| Crystal | Space group | Functional | Formation energy [eV/atom] |
|---|---|---|---|
| Fe2WO6 | P42/mnm | r2SCAN meta-GGA | -1.94 |